Calculated properties

Mn3ZnN antiperovskite by r²SCAN+rVV10 → enthalpy of formation -0.4 eV per atom
Ba2Pd5Sn3 (Ibam), (101) surface by r2SCAN meta-GGA → work function Φ 3.3 eV
Cs3LaF6 (P21/c) by r2SCAN meta-GGA → theoretical energy gap 6.7 eV
MgPo (F-43m), (110) surface by r²SCAN+rVV10 → surface energy γ 0.4 J/m2
Fe4Al2C (I41/amd) by r2SCAN meta-GGA → V/N 11 A^3/atom
Sc3Bi2Se(10-10) (P63/mmc) by r2SCAN meta-GGA (remark: on (10−10), next to Sc) → r2SCAN dissociative adsorption energy of NH3 (adjacent fragments) -3.02 eV
Hg4MnIn2Te8 (I-4m2) by r²SCAN+rVV10 → largest atom-resolved magnetic moment 4.35 Bohr magnetons, magnetic polarization J 0.00 T, lowest energy among non-FM spin configurations, referenced to FM -14 meV per magnetic atom
SnTe5(001) (P2/m) by r²SCAN+rVV10 → surface energy γ 0.2 J/m2
Cs2Gd2Sb2Se9(100) (C2/m) by r2SCAN meta-GGA → r2SCAN molecular adsorption energy of H2 -0.10 eV
Fe6Al2B (P-62m) by r2SCAN meta-GGA → enthalpy of formation -0.2 eV per atom
Ba3CoO5(100) (I4/mcm), on: anion by r2SCAN meta-GGA → E_ads(H) on an anion -1.21 eV
HgCd2S3 (Cc) by r²SCAN+rVV10 → total magnetic moment per atom 0.0 μB/atom
AlAs, start: r²SCAN by G₀W₀@r²SCAN → minimum direct G0W0 band gap (r2SCAN starting point) 3.25 eV, offset of the smallest direct gap above the band gap in G0W0 starting from r2SCAN 0.81 eV; vs observed: smallest direct gap = 2.9 eV (300 K)
ordered Mg0.5Cd0.5S (P-4m2), neutral vacant Cd site by r²SCAN+rVV10 → vacancy-induced Δμ_tot 0.00 Bohr magnetons
ordered Mg0.4Cd0.2Zn0.4S (Cmc21) by HSE06 hybrid DFT → V/N 22 A^3/atom
Sr8Pd23MoO32 (I-4m2) by HSE06 hybrid DFT → V/N 12 A^3/atom
Ag2BeSiS4 (I-42m) by r2SCAN meta-GGA → V/N 19 A^3/atom
Pb3(AsO4)2 (P21/c), (100) surface by r2SCAN meta-GGA → ionization potential 5.8 eV
Ce3Rh4 (R-3), (10-10) surface by r2SCAN meta-GGA → surface energy γ 1.1 J/m2
Zr2Nb2Pt (I4/mmm) by r2SCAN meta-GGA → V/N 19 A^3/atom
YHf3N (Pmn21) by r2SCAN meta-GGA → enthalpy of formation -0.7 eV per atom
KBaVO4 (Pnma) by derived from HSE06, and from the study of doping limits (r²SCAN, against HSE06's band edges) → Fermi energy range ΔEF between the two doping limits 3.71 eV
Y15TiO16(O2)8 (Cm) by r2SCAN meta-GGA → enthalpy of formation -3.2 eV per atom
hexagonal Co3N, dilute V impurity by r2SCAN meta-GGA → enthalpy of dissolution per V atom -1.40 eV, solution energy of V referenced to its chemical potential at saturation 1.31 eV, ΔV per V atom 2.1 Å3
Y3In (P63/mmc) by r2SCAN meta-GGA → total magnetic moment per atom 0.5 μB/atom
YWN2 (Pnma), (212) surface by r2SCAN meta-GGA → work function Φ 3.5 eV
ordered CaZr0.5Ti0.5SiO5 (P-1) by HSE06 hybrid DFT → theoretical energy gap 5.0 eV
chalcopyrite In0.5Ga0.5Sb by r²SCAN+rVV10 → V/N 31 A^3/atom
W6Mo(35-81) (R-3) by r2SCAN meta-GGA → work function Φ 4.3 eV
Mg3RuO6 (R3), neutral O vacancy, O-rich by r2SCAN meta-GGA → formation energy 1.4 eV
TlAu31S16 (R-3m) by B3LYP → enthalpy of formation -0.3 eV per atom
In2WO6 (P212121) by r2SCAN meta-GGA → depth of the hole polaron level 2.21 eV, self-trapped hole (STH) binding energy 0.91 eV